DFT results

| formula | case | method | remark | result |
|---|---|---|---|---|
| HF-assisted hydrolysis of the Si-Cl bond of Si(SiH3)3-Cl (cluster model of halogen-etched Si) in water | 3 further explicit waters, etchant at 1 mol/L, associative path | r2SCAN-D4/SMD//B3LYP-D4 | this method missed its lab check; the vibrations don't confirm a saddle | ΔG‡ at 25 °C (maximum rise in G from the reactants or any prior minimum) 39.5 kJ/mol; decadic logarithm of the Eyring–Polanyi rate per bond in s⁻¹ at 25 °C with etchant at 1 mol dm⁻³ 5.9 |
| aqueous cleavage of the Hf-O bond of Hf(OH)3-OZr(OH)3 (a cluster model of doped or mixed HfO2) by HF | 3 further explicit waters, etchant at 1 mol/L, a path on which the metal first binds the new group | ωB97M-V/SMD//B3LYP-D4 | this method missed its lab check; the metal has fewer neighbors than in many solids, so may react far more easily than its film; the metal may hold too few waters; ωB97M-V's barriers on metals are below measured ones; forms with a further bridge, which can be much lower, were left out | ΔG‡ at 25 °C (maximum rise in G from the reactants or any prior minimum) 78.5 kJ/mol; decadic logarithm of the Eyring–Polanyi rate per bond in s⁻¹ at 25 °C with etchant at 1 mol dm⁻³ -1.0 |
| aqueous cleavage of the Ge-Ge bond of Ge(GeH3)(OH)2-GeH3 (a cluster model of germanium) by HF with acetic acid | 3 further explicit waters, etchant at 1 mol/L, its parts already together, associative path | ωB97M-V/SMD//B3LYP-D4 | this method missed its lab check; ωB97M-V's barriers for Ge and SiGe are far above those from measured etch rates | ΔG‡ at 25 °C (maximum rise in G from the reactants or any prior minimum) 126.9 kJ/mol; log10 of the Eyring rate constant per bond (s⁻¹) at 25 °C and 1 M preassociated etchant -9.4 |
| the aqueous cleavage of the Si-O bond of Si(OSiH3)(OH)2-OSiH3 (a cluster model of SiO2) by H2F3⁻ | 3 further explicit waters, etchant at 1 mol/L, associative path | ωB97M-V/SMD//B3LYP-D4 | this method missed its lab check | ΔG‡ at 25 °C (maximum rise in G from the reactants or any prior minimum) 48.3 kJ/mol; decadic logarithm of the Eyring–Polanyi rate per bond in s⁻¹ at 25 °C with etchant at 1 mol dm⁻³ 4.3; log_10 of the second-order transition-state theory rate constant per bond in M⁻¹ s⁻¹ (25 °C, dilute limit) 4.3 |
| the aqueous cleavage of the Si-Ge bond of SiH(SiH3)2-GeH3 (a cluster model of SiGe) by F⁻ | 3 further explicit waters, etchant at 1 mol/L, associative path | PBE0-D3(BJ)/SMD//B3LYP-D4 | this method missed its lab check; ωB97M-V's barriers for Ge and SiGe are far above those from measured etch rates | ΔG‡ at 25 °C (maximum rise in G from the reactants or any prior minimum) 107.3 kJ/mol; decadic logarithm of the Eyring–Polanyi rate per bond in s⁻¹ at 25 °C with etchant at 1 mol dm⁻³ -6.0 |
| aqueous Si-O scission with NH2O⁻ as the etching species (Si(OH)F2-OSiH3 cluster for SiO2) | 3 further explicit waters, etchant at 1 mol/L, associative path | LC-ωPBE-D3(BJ)/SMD//B3LYP-D4 | this method missed its lab check | ΔG‡ at 25 °C (maximum rise in G from the reactants or any prior minimum) 70.0 kJ/mol; decadic logarithm of the Eyring–Polanyi rate per bond in s⁻¹ at 25 °C with etchant at 1 mol dm⁻³ 0.5 |
| aqueous oxidation of the Si-Si bond of SiH2(OH)-SiH2PH2 (a cluster model of phosphorus-doped silicon) by HO2⁻ | 3 further explicit waters, etchant at 1 mol/L, multistep oxidation | DLPNO-CCSD(T)/CBS//B3LYP-D4 plus ωB97M-V/SMD solvation | this method missed its lab check | ΔG‡ at 25 °C (maximum rise in G from the reactants or any prior minimum) 36.9 kJ/mol; decadic logarithm of the Eyring–Polanyi rate per bond in s⁻¹ at 25 °C with etchant at 1 mol dm⁻³ 6.3 |
| the aqueous cleavage of the Ge-N bond of Ge(OH)3-NHGe(OH)3 (a cluster model of the oxidised surface of a nitride of Ge) by H3PO4 | 3 further explicit waters, etchant at 1 mol/L, associative path | r2SCAN-D4/SMD//B3LYP-D4 | this method missed its lab check | ΔG‡ at 25 °C (maximum rise in G from the reactants or any prior minimum) 20.0 kJ/mol; decadic logarithm of the Eyring–Polanyi rate per bond in s⁻¹ at 25 °C with etchant at 1 mol dm⁻³ 9.3 |
| aqueous cleavage of the Si-H bond of Si(OSiH3)3-H (a cluster model of silicon's native oxide) by water | 3 further explicit waters, in pure water, associative path | ωB97M-V/C-PCM//B3LYP-D4 | this method missed its lab check | ΔG‡ at 25 °C (maximum rise in G from the reactants or any prior minimum) 117.7 kJ/mol; base-10 logarithm of the per-bond Eyring rate (s⁻¹) in neat water at 25 °C -7.8 |
| Ga–N bond cleavage by aqueous H3PO4 in [Ga(OH)3–NH2]⁻ (a cluster model of GaN in alkaline solution) | 3 further explicit waters, etchant at 1 mol/L, a path on which the metal first binds the new group | LC-ωPBE-D3(BJ)/SMD//B3LYP-D4 | this method missed its lab check; the metal has fewer neighbors than in many solids, so may react far more easily than its film; the metal may hold too few waters; ωB97M-V's barriers on metals are below measured ones | ΔG‡ at 25 °C (maximum rise in G from the reactants or any prior minimum) 38.9 kJ/mol; decadic logarithm of the Eyring–Polanyi rate per bond in s⁻¹ at 25 °C with etchant at 1 mol dm⁻³ 6.0 |
| the aqueous cleavage of the Si-O bond of Si(CH3)3-OSiH3 (a cluster model of a low-k organosilicate) by F⁻ | 3 further explicit waters, etchant at 1 mol/L, associative path | r2SCAN-D4/SMD//B3LYP-D4 | this method missed its lab check | ΔG‡ at 25 °C (maximum rise in G from the reactants or any prior minimum) 87.7 kJ/mol; decadic logarithm of the Eyring–Polanyi rate per bond in s⁻¹ at 25 °C with etchant at 1 mol dm⁻³ -2.6 |
| aqueous-phase scission of the tin–oxygen bond in Sn(OH)3-OSn(OH)3 (a molecular model for SnO2) by HF | 2 further explicit waters, etchant at 1 mol/L, an alternative to the lowest path found, a path on which the metal first binds the new group | PBE0-D3(BJ)/SMD//B3LYP-D4 | this method missed its lab check; the metal has fewer neighbors than in many solids, so may react far more easily than its film; the metal may hold too few waters; ωB97M-V's barriers on metals are below measured ones; forms with a further bridge, which can be much lower, were left out | ΔG‡ at 25 °C (maximum rise in G from the reactants or any prior minimum) 39.5 kJ/mol |
| the aqueous cleavage of the Si-Ge bond of Si(OSiH3)(GeH3)2-GeH3 (a cluster model of SiGe under its native oxide) by HF2⁻ | 3 further explicit waters, etchant at 1 mol/L, associative path | ωB97M-V/C-PCM//B3LYP-D4 | this method missed its lab check; rough, as its top isn't a saddle; ωB97M-V's barriers for Ge and SiGe are far above those from measured etch rates | ΔG‡ at 25 °C (maximum rise in G from the reactants or any prior minimum) 63.2 kJ/mol; decadic logarithm of the Eyring–Polanyi rate per bond in s⁻¹ at 25 °C with etchant at 1 mol dm⁻³ 1.7 |
| the aqueous cleavage of the Si-O bond of Si(OH)3-OSn(OH)3 (a cluster model of a silicate of Sn) by HF | 3 further explicit waters, etchant at 1 mol/L, associative path | ωB97M-V/SMD//B3LYP-D4 | this method missed its lab check; the metal has fewer neighbors than in many solids, so may react far more easily than its film; the metal may hold too few waters; forms with a further bridge, which can be much lower, were left out | ΔG‡ at 25 °C (maximum rise in G from the reactants or any prior minimum) 57.6 kJ/mol; decadic logarithm of the Eyring–Polanyi rate per bond in s⁻¹ at 25 °C with etchant at 1 mol dm⁻³ 2.7 |
| the aqueous oxidation of the Si-Si bond of SiH2(OH)-Si(OH)3 (a cluster model of silicon) by H2O2 | 3 further explicit waters, etchant at 1 mol/L, an alternative to the lowest path found, multistep oxidation | DLPNO-CCSD(T)/CBS//B3LYP-D4 plus ωB97M-V/SMD solvation | this method missed its lab check | ΔG‡ at 25 °C (maximum rise in G from the reactants or any prior minimum) 93.1 kJ/mol |
| aqueous cleavage of the Sn-O bond of Sn(OH)3-OGa(OH)2(H2O) (a cluster model of an oxide of In, Ga, Zn or Sn, such as IGZO or ITO) by H2O2 (keeping its O-O bond) | 3 further explicit waters, etchant at 1 mol/L, a path on which the metal first binds the new group | LC-ωPBE-D3(BJ)/SMD//B3LYP-D4 | this method missed its lab check; the metal has fewer neighbors than in many solids, so may react far more easily than its film; the metal may hold too few waters; ωB97M-V's barriers on metals are below measured ones; forms with a further bridge, which can be much lower, were left out | ΔG‡ at 25 °C (maximum rise in G from the reactants or any prior minimum) 50.9 kJ/mol; decadic logarithm of the Eyring–Polanyi rate per bond in s⁻¹ at 25 °C with etchant at 1 mol dm⁻³ 3.9 |
| aqueous-phase Si–O bond scission in the SiO2 cluster model Si(OH)2F-OSiH3 by CH3COOH | 3 further explicit waters, etchant at 1 mol/L, associative path | LC-ωPBE-D3(BJ)/SMD//B3LYP-D4 | this method missed its lab check | ΔG‡ at 25 °C (maximum rise in G from the reactants or any prior minimum) 82.7 kJ/mol; decadic logarithm of the Eyring–Polanyi rate per bond in s⁻¹ at 25 °C with etchant at 1 mol dm⁻³ -1.7 |
| the aqueous cleavage of the Si-B bond of Si(OH)3-BH3⁻ (a cluster model of boron-doped silicon) by OH⁻ | 3 further explicit waters, etchant at 1 mol/L, a second alternative to the lowest path found, direct path with no adduct | ωB97M-V/SMD//B3LYP-D4 | this method missed its lab check; continuum solvation is poor at so high a charge | ΔG‡ at 25 °C (maximum rise in G from the reactants or any prior minimum) 161.5 kJ/mol |
| hydrolytic cleavage of the germanium–tin bond of the GeSn model compound GeF3-SnH3 by H2O in an aqueous medium | 3 further explicit waters, in pure water, associative path | PBE0-D3(BJ)/SMD//B3LYP-D4 | this method missed its lab check | ΔG‡ at 25 °C (maximum rise in G from the reactants or any prior minimum) 162.8 kJ/mol; base-10 logarithm of the per-bond Eyring rate (s⁻¹) in neat water at 25 °C -15.7 |
| cleavage of the Si–O bond in Si(CH3)3-OSi(OH)3 (a model cluster for a silylated oxide or low-k dielectric) by aqueous OH⁻ | 3 further explicit waters, etchant at 1 mol/L, associative path | ωB97M-V/C-PCM//B3LYP-D4 | this method missed its lab check | ΔG‡ at 25 °C (maximum rise in G from the reactants or any prior minimum) 79.2 kJ/mol; decadic logarithm of the Eyring–Polanyi rate per bond in s⁻¹ at 25 °C with etchant at 1 mol dm⁻³ -1.1 |
| Si–Si backbond cleavage by aqueous OH⁻ at Si(OH)-Si in the H-terminated Si9 dimer cluster model of Si(100) | 3 further explicit waters, etchant at 1 mol/L, associative path | LC-ωPBE-D3(BJ)/SMD//B3LYP-D4 | this method missed its lab check | ΔG‡ at 25 °C (maximum rise in G from the reactants or any prior minimum) 54.3 kJ/mol; decadic logarithm of the Eyring–Polanyi rate per bond in s⁻¹ at 25 °C with etchant at 1 mol dm⁻³ 3.3 |
| the aqueous cleavage of the P-O bond of PO(OH)2-OSi(OH)3 (a cluster model of phosphosilicate glass) by acid hydrolysis with H3O⁺ | 3 further explicit waters, etchant at 1 mol/L, associative path | ωB97M-V/C-PCM//B3LYP-D4 | this method missed its lab check; probably too high, as the hydronium must stay beside the bond | ΔG‡ at 25 °C (maximum rise in G from the reactants or any prior minimum) 120.4 kJ/mol; decadic logarithm of the Eyring–Polanyi rate per bond in s⁻¹ at 25 °C with etchant at 1 mol dm⁻³ -8.3 |
| aqueous-phase hydrolysis of the Si-C linkage by H3O⁺ in the Si(OH)2F-CH3 cluster representing a low-κ organosilicate dielectric | 3 further explicit waters, etchant at 1 mol/L, associative path | r2SCAN-D4/SMD//B3LYP-D4 | this method missed its lab check; probably too high, as the hydronium must stay beside the bond | ΔG‡ at 25 °C (maximum rise in G from the reactants or any prior minimum) 175.6 kJ/mol; decadic logarithm of the Eyring–Polanyi rate per bond in s⁻¹ at 25 °C with etchant at 1 mol dm⁻³ -18.0 |
| aqueous cleavage of the Si-O bond of SiH2(SiH3)-OH (a cluster model of silicon) by F⁻ | 3 further explicit waters, etchant at 1 mol/L, associative path | LC-ωPBE-D3(BJ)/SMD//B3LYP-D4 | this method missed its lab check; rough, as its top isn't a saddle | ΔG‡ at 25 °C (maximum rise in G from the reactants or any prior minimum) 86.9 kJ/mol; decadic logarithm of the Eyring–Polanyi rate per bond in s⁻¹ at 25 °C with etchant at 1 mol dm⁻³ -2.4 |